Calculated properties

optB86b-vdW predicts that hexagonal Ca3AuIn3SiGe (space group P-6, hexagonal) (remark: doubtful: it includes the strain energy of another functional's geometry) has an energy relative to the composition-weighted average of Ca3AuIn3Ge2 and Ca3AuIn3Si2 in their P-62m forms of 0.129 meV per atom.